Calculated properties

Crystal & Symmetry & System & Functional & Remark & Result \\
\hline
InGaZnO$_{4}$ (amorphous) & - & Zn atom (bonded to 4 O; 3.72 Å from the defect) at an O vacancy (charge +2; the missing O was bonded to 3 In and 1 Zn; nearest metals In at 2.2 Å, Zn at 2.3 Å, In at 2.4 Å, In at 2.6 Å and Ga at 3.1 Å) & r2SCAN meta-GGA & such values missed their lab check; a learned potential made the glass & electric quadrupole interaction constant C_Q(⁶⁷Zn) 22.1 MHz; electric-field-gradient (EFG) asymmetry η 0.86 \\
gas-phase dissociative electron attachment e⁻ + ZnEt2(thf) → ZnEt(thf) + C2H5⁻ & - & thf: tetrahydrofuran & B2GP-PLYP-D3(BJ)//ωB97X-D3(BJ) & not checked against measurements & thermochemical threshold at 0 K 3.20 eV \\
Ar + Zn system (two neutral atoms in free space) & - & head-on impact, CM-frame energies, lowest electronic state obtained & scalar-relativistic LDA & not checked against measurements & r$_{min}$ at 1 eV 2.181 Å; r$_{min}$ at 3 eV 1.849 Å; r$_{min}$ at 10 eV 1.513 Å; r$_{min}$ at 30 eV 1.237 Å; r$_{min}$ at 100 eV 0.943 Å; r$_{min}$ at 300 eV 0.709 Å \\
Mo* on Mo(321) in the presence of 16.2 preadsorbed Si* per nm² & - & periodic surface cell of 1.11 square nanometres & rev-vdW-DF2 & this method missed its lab check on clean surfaces; the surface itself rearranges; the layer rearranges into a higher form than its reference, and a lower one may exist & formation energy, Mo(s) reference 0.16 eV; coverage-induced change in adsorption energy from the clean surface (positive if weaker) -0.36 eV \\
otherwise H-passivated Si(001)-2×1 surface with non-rebonded SB steps & - & reaction AsH3(g) → AsH2* + H* (dissociative adsorption) at two neighbouring atoms of a step's edge (bare Si and bare Si), 4.73 nm² simulation cell & rev-vdW-DF2//r²SCAN+rVV10 & not checked against measurements & adsorption energy before reaction (negative if bound) -0.70 eV; reaction energy from separated reactants to product -2.56 eV \\
La-doped, O-deficient anatase TiO$_{2}$ (2 La_Ti + 1 V_O in 16 f.u.) & - & most favorable arrangement found, P1 symmetry, no external stress, a ≤ b in the ideal anatase frame & r²SCAN+rVV10 & this method missed its lab check; the anatase cell is partly reconstructed; functionals give different space groups; the cell is polar, so this may be a frozen ferroelectric's response & soft-mode wavenumber along a 239 cm-1; polar soft-mode frequency ω$_{SM}$ along b 250 cm-1; soft-mode frequency (E ∥ c) 321 cm-1; relative contribution of the soft mode to the lattice dielectric constant along a 0.15; fraction of the b-axis ionic permittivity due to the soft mode 0.13; soft-mode dielectric strength normalised to the sum over all polar phonons (E ∥ c) 0.10 \\
the transition state of the gas-phase reaction Al(CH3CH(CH3)O)(CH3)2 + SiH3NHSiH3 → Al(CH3CH(CH3)O)(N(SiH3)2)(CH3) + CH4 & - & singlet path; second reactant: a molecular model of an imide bridge; surface modeled: silicon nitride & ωB97X-D3(BJ) & - & forming H–C bond length 1.47 Å; MBO of the forming H–C bond 0.42 \\
Si0.5Ge0.5(100)-(2×1), with one H on each dimer atom & - & reaction Si-H* + aniline → Si-NHPh* + H2, 1.22 nm² cell & ωB97M-V//r²SCAN+rVV10 & r2SCAN+rVV10 missed its lab check on barriers; one random arrangement of the alloy & transition-state energy relative to the adsorbed state 1.82 eV; TS energy relative to separated reactants 1.33 eV \\
CH$_{3}$NC(CH$_{3}$)NCH* → CH$_{3}$NC(CH$_{3}$)NC* + H* on Al/Ni-terminated NiAl(110) & - & - & harmonic transition-state theory on RPBE//rev-vdW-DF2 & - & log10(k$_{1}$/s⁻¹), forward step, T = 200 °C 3.5; log10(k$_{1}$/s⁻¹), forward step, T = 300 °C 5.3; log10(k$_{1}$/s⁻¹), forward step, T = 400 °C 6.5; log10 k$_{b}$ (s⁻¹ per site, unit coverages) at 300 °C 4.2 \\
α-SiO$_{2}$(0001) (quartz, bare siloxane termination + 0.7 adsorbed HBr per nm²) & - & in-plane supercell area: 1.44 nm2 & r²SCAN+rVV10 & a rebuilt layer, which a real surface needn't reach & vacuum-level shift ΔE$_{vac}$ from the unmodified surface, with the slab-interior potential as reference -0.16 eV \\
the reaction WOI3* → WOI2* + I* on Si-terminated tetragonal WSi2(112) & - & - & harmonic transition-state theory on optB88-vdW//rev-vdW-DF2 & the same calculation in rev-vdW-DF2 missed its lab check on barriers; the surface itself rearranges & log10(k$_{1}$/s⁻¹), forward step, T = 200 °C 12.4; log10(k$_{1}$/s⁻¹), forward step, T = 300 °C 12.3; log10(k$_{1}$/s⁻¹), forward step, T = 400 °C 12.3; log10 k$_{b}$ (s⁻¹ per site, unit coverages) at 300 °C 6.4 \\
aqueous half-reaction [MoO3F(H2O)]⁻ + H⁺ + e⁻ ⇌ [MoOF(OH)3]⁻ & - & - & ωB97M-V/C-PCM//B3LYP-D4 with no outer waters & the same calculation in ωB97M-V/SMD missed its lab check & standard redox potential (vs. SHE) 0.33 V \\
amorphous HfO2 with 6.7 OH per nm² & - & reaction [C4H4N]* + HfCl4 → Cl* + [C4H4N]HfCl3 at a full inhibitor layer of pyrrole (bound by pyrrole + OH* → C4H4N* + H2O; 3.3 per nm²), 1.19 nm² cell, gas at 10 Pa & transition-state theory on r²SCAN+rVV10 & not checked against measurements; from a constrained structure, not a true saddle; in the adsorbed product the ligand only bridges to the surface; one patch of a glass that a learned potential made; other bonds change too; the products lie above the transition state; with estimated vibrations & base-10 logarithm of the reverse rate coefficient in s⁻¹ at 250 °C 8.1 \\
reaction RuCp(CO)2* → RuCp(CO)* + CO* on Ru(10-15) & - & - & harmonic transition-state theory on rev-vdW-DF2 & this method missed its lab check on barriers & log10(k$_{1}$/s⁻¹), forward step, T = 200 °C 11.8; log10(k$_{1}$/s⁻¹), forward step, T = 300 °C 12.0; log10(k$_{1}$/s⁻¹), forward step, T = 400 °C 12.1; log10 k$_{b}$ (s⁻¹ per site, unit coverages) at 300 °C 7.6 \\
NH$_{2}$/NH-terminated amorphous Si$_{3}$N$_{4}$ (4.3 NH$_{2}$/nm², 4.3 NH/nm²) & - & reaction [CHO2]* + Mo(CO)6 → [CHO2]Mo(CO)5* + CO at a full inhibitor layer of HCOOH (bound by HCOOH + NH2* → CHO2* + NH3; 4.3 per nm²), less one molecule per cell,, 1.16 nm² periodic slab model & optB88-vdW//r²SCAN+rVV10 & not checked against measurements; its edge-sharing tetrahedra may be unusually reactive; one patch of a glass that a learned potential made; the slab has a lower form & TS energy relative to separated reactants 0.47 eV; transition-state energy relative to the adsorbed state 1.24 eV; final-state energy with products adsorbed, relative to reactants at infinite separation -0.16 eV; overall energy change of reaction from isolated reactants to isolated products 0.14 eV \\
Ge(110) surface with each topmost Ge atom bonded to one H atom & - & etch step (*Ge)(*GeH)2GeF + HF(g) + HF(g) → (*Ge)(*GeH)GeF2 + *GeH2 + HF(g) (HF breaking the Ge-Ge chain bond, with a second HF as the proton's relay), lateral cell size: 1.36 nm² & r²SCAN+rVV10 & - & new Ge-F bond length in the product 1.76 Å; new Ge-H bond length in the product 1.55 Å \\
bare W(110) & - & (cyclopentadienyl)tris(dimethylamido)hafnium adsorbed on a full inhibitor layer of 1,3-dimethylimidazol-2-ylidene (bound by IMe → C5H7N2* + ½ H2; 3.4 per nm²), 1.48 nm² cell & optB88-vdW//r²SCAN+rVV10 & not checked against measurements & molecular adsorption energy (negative if bound) -1.01 eV \\
amorphous 3:1:1 indium-gallium-zinc oxide & - & Ga atom (bonded to 5 O; 3.28 Å from the defect) at an O vacancy holding one H (charge +1; as H on metal; the missing O was bonded to 3 In; nearest metals In at 2.1 Å, In at 2.1 Å, In at 2.1 Å, Ga at 3.5 Å and In at 3.8 Å) & r2SCAN meta-GGA & such values missed their lab check; a learned potential made the glass & ⁷¹Ga quadrupolar coupling constant C_Q 16.2 MHz; electric-field-gradient (EFG) asymmetry η 0.87 \\
amorphous In-Ga mixed oxide with a molar In-to-Ga ratio of 1:1 & - & O atom (bonded to 2 In and 1 Ga at 1.82 to 2.15 Å) (the higher in coupling of 2 such), defect-free, melt-quenched sample 1 & r²SCAN with semicore states & such values missed their lab check; a learned potential made the glass & C_Q(¹⁷O) 5.69 MHz \\
cubic Ni$_{2}$W$_{3}$N & No. 213 & r2SCAN-optimized geometry & HSE06 + Boltzmann transport with a constant mean free path & not checked against measurements & transverse orbital magnetoresistance Δρ/ρ at Bλ = 100 T nm (averaged over three axes) 2.3 %; transverse orbital magnetoresistance Δρ/ρ at Bλ = 1000 T nm (averaged over three axes) 76 %; relative resistivity change from orbital motion in a longitudinal magnetic field, averaged over three axes at Bℓ = 100 T nm 1.8 %; relative resistivity change from orbital motion in a longitudinal magnetic field, averaged over three axes at Bℓ = 1000 T nm 30 % \\
O at a subsurface interstitial site of the Al/Ir-terminated IrAl(110) surface & - & weakest-bound of 5 O_ads per cell (9.8 nm⁻²) taken to its lowest-energy O_sub site ≤ 2.15 Å deep, the rest remaining O_ads & rev-vdW-DF2 & this method missed its lab check on pure metals & ΔE vs. O(ads) 1.62 eV \\
ZnO & - & Mn$_\text{Zn}$, charge +2, spin 3/2, about Cs symmetry, nucleus: Zn with 4 O at 1.93 to 2.04 Å, 3.33 Å from the atom with the most spin, mean of 2 alike & PBEsol on HSE06 geometries & the isotropic part lacks core polarization & ⁶⁷Zn Fermi contact parameter a 4.39 MHz; ⁶⁷Zn dipolar hyperfine coupling T (A∥ = a$_{iso}$ + 2T) 0.45 MHz \\
fluorinated rutile SnO2(110), with 9.3 F per nm² & - & reaction SnH3* + F* → Sn vacancy + SnH3F(g) at a top Sn atom (originally bonded to 5 O and 1 F), 1.29 nm² cell & ωB97M-V//r²SCAN+rVV10 & not checked against measurements; a state may be metastable; sensitive to the slab's thickness & E$_{des}$(etch product) 1.78 eV \\
amorphous 4:2:3 indium-gallium-zinc oxide & - & 96 O atoms, defect-free, melt-quenched sample 6 & HSE06 on r²SCAN geometries & such values missed their lab check; a learned potential made the glass & mean absolute ¹⁷O NQCC (C_Q) over all O nuclei 3.66 MHz; mean absolute ¹⁷O quadrupolar coupling constant C_Q over the 46 sites coordinated by 3 metal atoms 4.92 MHz; mean absolute ¹⁷O quadrupolar coupling constant C_Q over the 49 sites coordinated by 4 metal atoms 2.51 MHz \\